First-principles data

a short-circuited Cu(111)/wurtzite ZnO(0001)/Cu(111) capacitor (8 cation planes thick, fcc Cu strained to fit the film, abrupt single-domain model) was studied in r2SCAN+rVV10 (remark: not checked against measurements; a band edge is near the Fermi level in r2SCAN+rVV10, so carriers may spill into the film), where its out-of-plane polarisation at the film centre normalised to the bulk value equals 102 %.